Computed values

| Crystal | Space group | System | Theory | Volume [Å³ per atom] |
|---|---|---|---|---|
| F8SiSr2 | C2/m | +2% axial strain in the [001] direction | DFT-HSE06 | 14.5 |
| InTi3Zn2 | P4/mmm | - | r2SCAN+SOC | 16.4 |
| BiRbS2 | R3m | - | DFT-HSE06 | 28.9 |
| GeSi5 | I-4m2 | at 1 GPa | DFT-r2SCAN | 20.3 |
| trinickel silicide | Fm-3m | - | HISS | 10.3 |
| Ir2RhAl3 | Cmmm | - | PET-OMat-S (machine-learned potential) | 13.6 |
| GeSi10C | P3m1 | -3% biaxial strain in the (0001) plane | DFT (LDA) | 17.3 |
| CdNiSi2Y | I-4m2 | - | DFT-r2SCAN | 17.2 |
| AlMoNiTi | Cmm2 | - | DFT (LDA) | 13.3 |
| AlAs3In3P | R3m | - | TM | 26.0 |
| B2CPt2Sr | I4/mmm | - | r2SCAN+rVV10 | 13.3 |
| Cd3HgS4 | P-43m | - | PBEsol+D3(BJ) | 24.1 |
| Pb4PdPt | P4/mmm | - | AM05 | 24.9 |
| Cu4InZr | F-43m | - | MS0 | 14.3 |
| CdMgS7Zn5 | Cm | - | MACE-MPA-0 (machine-learned potential) | 21.4 |
| As2Cd2Ge2P2PbSn | P1 | - | DFT (LDA) | 23.2 |